Calculated properties

Within r2SCAN+rVV10, an O atom (in C5HF6O2; bonded to C, and to Hf of the surface) of reacted hexafluoroacetylacetone (enol) (split into C5HF6O2 (on Hf) and H (on O)) on (001)-oriented monoclinic HfO$_{2}$ after surface hydroxylation (7.6 × 10¹⁴ OH/cm² in bridging sites) (coverage 0.95 per nm²) (remark: other products may be lower) is found to have an internuclear distance of the oxygen-carbon bond of 1.26 angstrom, a d(O–Hf_surf) of 2.21 angstrom and a vertical offset Δz from the highest non-H atom of the pre-adsorption surface of 1.0 angstrom. The band of the antisymmetric Hf-Cl stretch of Cl bonded to Hf (one mode per cell) at the reacting site after the step Zr-O-H* + HfCl4 → Zr-O-HfCl3* + HCl (earlier: ZrCl4 binds at O-H and loses Cl as HCl, then H2O replaces the grafted group's Cl with OH, releasing HCl (three times)) on hydroxylated (101) face of α-cristobalite SiO$_{2}$ with 4.9 OH nm⁻² present as single silanols (1.6 nm² cell) was studied in r2SCAN+rVV10 (remark: such values missed their lab check in r2SCAN+rVV10; the product may have lower forms; less sure, as it couples to atoms that were held), where its ω$_{harm}$ equals 311 cm^-1. An O atom (neighbours Ga at 1.84 Å (which has 4 O), Ga at 1.88 Å (4 O), Zn at 2.00 Å (5 O)) in a-In–Ga–Zn–O with cation ratio In:Ga:Zn = 3:2:1 (defect-free, quenched sample 8, 1 eV broadening, energy scale calibrated to ZnO's measured peak) was studied in r2SCAN with a full core hole (remark: not checked against measurements; a learned potential made the glass), where its absolute height of the 1st of 3 peaks in the oxygen K-edge absorption spectrum equals 1.06 Mb, its O K-edge absorption cross section at the 2nd of 3 peaks equals 1.07 Mb and its O K-edge XANES intensity at the top of peak 3 of 3 (as a cross section) equals 0.39 Mb. Within ωB97M-V/SMD//B3LYP-D4, the aqueous cleavage of the Ti-O bond of Ti(OH)3-OSi(OH)3 (a cluster model of a silicate of Ti) by HF2⁻ (3 further explicit waters, etchant at 1 mol/L, a path on which the metal first binds the new group) (remark: this method missed its lab check; the metal has fewer neighbors than in many solids, so may react far more easily than its film; the metal may hold too few waters; ωB97M-V's barriers on metals are below measured ones; forms with a further bridge, which can be much lower, were left out) is found to have a gas-phase electronic term ΔE‡_gas of the Gibbs energy of activation at 25 °C of 39.2 kJ/mol, an implicit solvation contribution to the free energy barrier at 25 °C of 3.1 kJ/mol, a ΔZPE‡ at 25 °C of -8.1 kJ/mol, a ΔH‡_thermal (25 °C, excl. ZPE) of -3.0 kJ/mol and a −TΔS‡ at 25 °C of 3.4 kJ/mol. Within r2SCAN, a Ga atom (bonded to 5 O; 2.66 Å from the defect) at interstitial H (charge -1; as a hydroxyl; nearest metals Ga at 2.3 Å, Ga at 2.5 Å, Ga at 2.7 Å, Ga at 2.8 Å and Ga at 3.0 Å) in a-Ga$_{2}$O$_{3}$ (remark: such values missed their lab check; a learned potential made the glass; metals trap two of the electrons; includes a lasting rearrangement of the glass; the sign means little, as η is near 1) is found to have a quadrupole interaction constant C_Q of the ⁷¹Ga nucleus of 9.6 MHz and an asymmetry parameter η of the electric field gradient tensor of 0.94. Within detailed balance with unit sticking on rev-vdW-DF2, surface-bound CH$_{2}$CCH$_{2}$ on aluminum-terminated NiAl(100) (remark: this method missed its lab check on binding energies) is found to have a log10(k$_{des}$/s⁻¹) at 200 °C of -11.8, a log10(k$_{des}$/s⁻¹) at 300 °C of -6.7 and a log10(k$_{des}$/s⁻¹) at 400 °C of -3.1. the transition state of the gas-phase ligand exchange Mo(CH2CHCH2)Cp(CO)2 + TiCl4 → MoCpCl(CO)2 + Ti(CH2CHCH2)Cl3 (singlet path, step 1 of 2) was studied in ωB97X-D3(BJ), where its imaginary frequency ν‡ (absolute value) equals 161 cm^-1 and its net charge of the first reactant fragment from Hirshfeld population analysis equals 0.38 e. HCOOH* → HCOO* + H*, Ru(10$\bar{1}$5), 2.4 Me-amd nm⁻² precoverage (1.69 nm² cell, Me-amd: N,N'-dimethylacetamidinate) was studied in harmonic transition-state theory on r2SCAN+rVV10//rev-vdW-DF2 (remark: the same calculation in rev-vdW-DF2 missed its lab check on clean surfaces' barriers), where its decadic logarithm of the forward rate coefficient in s⁻¹ at 200 °C equals 12.4, its decadic logarithm of the forward rate coefficient in s⁻¹ at 300 °C equals 12.6, its decadic logarithm of the forward rate coefficient in s⁻¹ at 400 °C equals 12.7 and its log10(k$_{rev}$/s⁻¹) at 300 °C, per site at unit coverages equals 0.7. Hg on Ge's site in diamond-cubic Ge (space group Fd-3m) (in its lowest form at each charge) was studied in HSE06, where its (-1/-2) charge transition level above the VBM at -1.5% hydrostatic volume change equals 0.324 eV, its (-1/-2) charge transition level above the VBM at +1.5% hydrostatic volume change equals 0.302 eV, its E$_{v}$-referenced -1/-2 charge-state transition energy at -2% biaxial strain in the (001) plane, most favourable orientation equals 0.300 eV, its E$_{v}$-referenced -1/-2 charge-state transition energy at +2% biaxial strain in the (001) plane, most favourable orientation equals 0.202 eV, its (-1/-2) charge transition level above the VBM at -1% strain under uniaxial stress along [110], most favorable defect orientation equals 0.300 eV and its (-1/-2) charge transition level above the VBM at +1% strain under uniaxial stress along [110], most favorable defect orientation equals 0.289 eV. A Ga atom (bonded to 4 O at 1.80 to 1.90 Å) (the lower in coupling of 2 such) in a-In–Ga–Zn–O with cation ratio In:Ga:Zn = 1:4:1 (defect-free, quenched sample 8) was studied in r2SCAN with semicore states (remark: such values missed their lab check; a learned potential made the glass), where its quadrupole interaction constant C_Q of the ⁷¹Ga nucleus equals -20.9 MHz. Within RPBE on r2SCAN geometries, interstitial Pt in VN (space group P-6m2) (remark: not checked against measurements; it pushes an atom of V off its site) is found to have a solution energy of Pt relative to bulk Pt of 12.96 eV. Within PBEsol, Sn on W's site at the ⟨100⟩ edge dislocation in W (space group Im-3m) (Burgers vector ⟨100⟩, line along ⟨011⟩, glide plane (011), one defect per 8.9 Å of line) is found to have a distance between Sn and its closest neighboring atom in the bulk of 2.79 angstrom and a Lowdin charge of Sn, bulk of -0.30 e. the reaction Ti(CH3)2Cp2* → Ti(CH3)2(Cp)* + (Cp)* on Si-terminated C54-TiSi2(111) precovered with 8.8 Cl per nm² (1.82 nm² cell) was studied in harmonic transition-state theory on r2SCAN+rVV10//rev-vdW-DF2 (remark: the same calculation in rev-vdW-DF2 missed its lab check on clean surfaces' barriers; the barrier may be far too high, as the path may not begin at the reactant's lowest pose; the surface itself rearranges; counts from the reactant's rearranged layer; the top may be too high, as its layer is in a higher form than the reactant's; may include a further rebuilding of the surface; a lower path may have been missed; only an estimate, as no saddle converged; may be too fast, as any rise to the separated fragments isn't counted), where its log10 of the unblocked reaction probability per gas-surface encounter at 300 °C (no blocking by the layer) equals -17.9. A magnesium substitutional neighboring a germanium substitutional in diamond (carbon) (charge -1, spin 1/2, about Cs symmetry) was studied in DD-PBE0 on HSE06 geometries, where its integrated spin density summed over all C sites equals 0.96 electrons, its integrated spin density summed over all Ge sites equals 0.01 electrons and its integrated spin density summed over all Mg sites equals 0.02 electrons. I on Se's site in zinc-blende ZnSe (space group F-43m) (in the growth that favours it most, with chemical potentials relative to the elements of -1.06 eV for I and -1.7 eV for Se) was studied in r2SCAN with HSE06 band edges + a hydrogenic model with r2SCAN's band mass (remark: not checked against measurements), where its formation energy E$_{f}$ of the defect with charge 0 for a Fermi level at the top of the valence band equals 1.42 eV. Within r2SCAN+rVV10, the reaction NH2(surface) + HCl(g) → Cl(surface) + NH3(g) on GaN(0001) with a mixed termination of 75% Ga–NH$_{2}$ and 25% Ga–NH$_{3}$, after Cl replaces 2.9 × 10¹⁴ NH$_{2}$ per cm² (1.05 nm² cell) (remark: not checked against measurements; the polar slab has an unscreened field) is found to have an avg. reaction energy, zero to current coverage of -1.16 eV and an interval-averaged reaction energy (coverage from 1.0/nm² to the current coverage) of -1.07 eV.